Compound; Symmetry; Functional; Result
TaTiC2; P-3m1, #164; r2SCAN+rVV10; mean atomic volume 10.6 Å³ per atom
K2ZnSe2; Ibam; r2SCAN+D3(BJ); E_form -1.24 eV per atom